Simulation summary

Q: What does DFT (PBEsol) give for CoNi₃S₄ (space group P-43m)?
A: The total magnetic moment per atom is 0.18 Bohr magnetons per atom.